Computed values

Calculations on the reaction HfCl4 → HfCl3* + Cl* at a full inhibitor layer of benzoic acid (bound by PhCOOH + OH* → C7H5O2* + H2O; 5.0 per nm²), less one molecule per cell, on amorphous HfO₂ with 6.7×10¹⁴ OH/cm² (surface cell area 1.19 nm²) with r²SCAN+rVV10 (remark: one patch of a glass that a learned potential made) yield a net Bader charge of the reacting O atom at the TS of -1.37 e and a net Bader charge of the reacting Cl atom at the TS of -0.69 e.
Calculations on the reaction Ru(tmm)(CO)3 → Ru(tmm)(CO)2* + CO (Ru(tmm)(CO)3 = tricarbonyl(trimethylenemethane)ruthenium) at a full inhibitor layer of 3-hexyne (bound by hexyne + H* → C6H11*; 3.1 per nm²), less one molecule per cell, on TiN(111) + 1 ML O (next-layer N sites) + 1/3 ML H (on O) (surface cell area 1.62 nm²) with r²SCAN+rVV10 (remark: not checked against measurements; a spectator ligand has slipped on or left its metal; from a constrained structure, not a true saddle; the true top may be higher) yield a transition-state energy referenced to the reactants at infinite separation of 2.42 eV, a ΔE‡ (from the adsorbed state) of 2.95 eV and a ΔETS = ETS(with inhibitor) − ETS(without inhibitor), best site on each surface of 1.33 eV.
With transition-state theory on HSE06-D3(BJ)//r²SCAN+rVV10, we obtain for dicobalt hexacarbonyl tert-butylacetylene adsorbed on methylated amorphous SiO₂ with 2.8 Si-CH₃/nm² and 1.4 OH/nm² (model of SiOCH) (surface cell area 1.45 nm²) (remark: not checked against measurements; one patch of a glass that a learned potential made; the slab may have a lower form) an Arrhenius E_des for intact molecular desorption at 250 °C of 0.74 eV, a base-10 logarithm of the rate constant for desorption of the intact molecule in s⁻¹ at 150 °C of 9.7, a base-10 logarithm of the rate constant for desorption of the intact molecule in s⁻¹ at 250 °C of 11.4 and a base-10 logarithm of the rate constant for desorption of the intact molecule in s⁻¹ at 350 °C of 12.5.
With r²SCAN+rVV10, we obtain for the reaction Ru(EtCp)* + H2 → RuH(EtCp)* + H* (with that H on an atom that held the fragment) on amorphous Al₂O₃ surface with an OH density of 7.2 nm⁻² and chemisorbed O-Ru(EtCp)* formed when Ru(EtCp)(dmpd) reacts at O-H* and releases Hdmpd (surface cell area 1.11 nm²) (remark: not checked against measurements; a bond of the adsorbed molecule is much longer than in the gas; one patch of a glass that a learned potential made; the slab has a lower form) a ΔE‡ (from the adsorbed state) of 0.83 eV.
With optB88-vdW//r²SCAN+rVV10, we obtain for Mo(CO)6 adsorbed on Cu(100)(c(2×2))-Cl with Cl at θ = 0.5 in hollow sites of fourfold coordination (surface cell area 1.01 nm²) (remark: not checked against measurements) a molecular adsorption energy, E(surface + molecule) − E(surface) − E(molecule) of -0.49 eV.
With transition-state theory on rev-vdW-DF2//r²SCAN+rVV10, we obtain for bis(cyclopentadienyl)nickel adsorbed on a full inhibitor layer of (dimethylamino)trimethylsilane (bound by SiMe3(NMe2) → SiC5H14N* + ½ H2; 1.9 per nm²), less one molecule per cell, on clean Ru(0001) (1.57 nm² supercell, gas pressure 10 Pa) (remark: not checked against measurements; with estimated vibrations) a log10 of the equilibrium site occupancy (fraction of sites) by the intact molecule at 250 °C, neglecting reactions of 0.0.
With transition-state theory on optB88-vdW//r²SCAN+rVV10, we obtain for the reaction MoF6 → MoF4* + F* + F* at a full inhibitor layer of bis(dimethylamino)dimethylsilane (bound by SiMe2(NMe2)2 → SiC6H17N2* + ½ H2; 2.0 per nm²), less one molecule per cell, on bare Mo(110) (1.54 nm² cell, gas at 10 Pa) (remark: not checked against measurements; an upper limit; with estimated vibrations) a log10 of the site-normalized net reaction rate in s⁻¹ at 250 °C, with competing channels neglected of 4.2, a log10 of the site-normalized net reaction rate in s⁻¹ at 400 °C, with competing channels neglected of 4.1 and a log10 of the site-normalized net reaction rate in s⁻¹ at 550 °C, with competing channels neglected of 4.1.
Calculations on tetrakis(dimethylamido)hafnium adsorbed on a full inhibitor layer of benzenethiol (bound by PhSH → C6H5S* + ½ H2; 2.0 per nm²), less one molecule per cell, on clean W(110) (1.48 nm² supercell, gas pressure 10 Pa) with transition-state theory on optB88-vdW//r²SCAN+rVV10 (remark: not checked against measurements; with estimated vibrations) yield a log10 of the equilibrium site occupancy (fraction of sites) by the intact molecule at 250 °C, neglecting reactions of -0.3.
Calculations on the reaction RuCpEt(CO)2 → Ru(C5H5)(CO)2* + Et* (RuCpEt(CO)2 = dicarbonyl(cyclopentadienyl)(ethyl)ruthenium) on clean Co(0001) (surface cell area 0.84 nm²) with optB88-vdW//r²SCAN+rVV10 (remark: r2SCAN+rVV10 missed its lab check on barriers; a lower path may exist; a structure isn't fully relaxed) yield a ΔE‡ (from the adsorbed state) of 0.59 eV and a transition-state energy referenced to the reactants at infinite separation of -1.34 eV.
Calculations on the reaction C5H14NSi* → CH2* + C4H12NSi* at a full inhibitor layer of (dimethylamino)trimethylsilane (bound by SiMe3(NMe2) → SiC5H14N* + ½ H2; 0.9 per nm²) on clean NiSi(010) (Pnma setting, b the shortest axis) (surface cell area 1.13 nm²) with transition-state theory on rev-vdW-DF2//r²SCAN+rVV10 (remark: r2SCAN+rVV10 missed its lab check on layers' densities and losses; the products may lie far above their lowest places; the slab has a lower form; with estimated vibrations) yield a decadic logarithm of the reverse reaction rate constant, k in s⁻¹, at 250 °C of 4.5.
Calculations on the reaction Ru(tmm)(CO)3 → C7H5O3Ru* + H* (by C-H scission; Ru(tmm)(CO)3 = tricarbonyl(trimethylenemethane)ruthenium) on clean Rh(111) (surface cell area 0.99 nm²) with r²SCAN+rVV10 (remark: this method missed its lab check on barriers; other bonds change too; r2SCAN+rVV10's magnetism here may be an artefact) yield a transition-state energy referenced to the reactants at infinite separation of -3.52 eV and a largest barrier from a minimum on the path itself of 0.27 eV.
Calculations on the reaction Mo(C6H6)(C6H6·H)* + H2 → MoH(C6H6)* + C6H6·H2 on β-Si3N4(0001) with 6.0 OH and 6.0 NH per nm², carrying the product of O-H* + Mo(C6H6)2 → O-Mo(C6H6)(C6H6·H)* (surface cell area 1.50 nm²) with ωB97M-V//r²SCAN+rVV10 (remark: not checked against measurements; the slab has a lower form) yield a reaction energy with the products still adsorbed, referenced to the separated reactants of 0.58 eV, a ΔEr for non-interacting reactants going to non-interacting products of 0.75 eV and a byproduct desorption energy, E_des of 0.17 eV.
Calculations on the reaction Cl* + Hf(NEtMe)4 → NEtMe* + HfCl(NEtMe)3 (Hf(NEtMe)4 = tetrakis(ethylmethylamido)hafnium) on Si(100) (2×1) reconstructed surface with every dimer atom capped by one Cl (1.18 nm² supercell, gas pressure 10 Pa) with transition-state theory on optB88-vdW//r²SCAN+rVV10 (remark: r2SCAN+rVV10 missed its lab check on sticking probabilities; a lower path may exist; an electron probably moves on adsorption; crowded by its periodic images) yield an Ea(from adsorbed state, 250 °C) in the Arrhenius rate law of 1.32 eV and a log10 of the rate constant from the adsorbed state in s⁻¹ at 250 °C of -2.3.
Calculations on the reaction MoO2Br2 → MoO2Br* + Br* on bare cubic TaN(100), distorted (1.54 nm² cell) with RPBE//r²SCAN+rVV10 (remark: not checked against measurements; a structure isn't fully relaxed; its electronic state is in doubt; other bonds change too; the ideal slab's distortion is peculiar to this cell) yield a ΔEr for forming the adsorbed products from the non-interacting reactants, with the surface annealed of -3.78 eV.
Calculations on the initial uptake of bis(ethylcyclopentadienyl)ruthenium with no inhibitor on bare Ru(0001) versus aminated monoclinic HfO2(001), with 3.8 bridging NH2 and 3.8 bridging OH per nm² (under 10 Pa of precursor) with transition-state theory on r²SCAN+rVV10 (no better than guessing on published processes) (remark: this method missed its lab check on sticking probabilities; first steps on ideal surfaces, not a film's selectivity; the slab has a lower form; this approach missed its lab check on selectivity; uptake on Ru(0001) may be too high; uptake on nitrided HfO2 may be too high) yield a log10 of the uptake rate on Ru(0001) over that on nitrided HfO2 (150 °C) of 20.6, a log10 of the uptake rate on Ru(0001) over that on nitrided HfO2 (250 °C) of 17.6 and a log10 of the uptake rate on Ru(0001) over that on nitrided HfO2 (350 °C) of 15.5.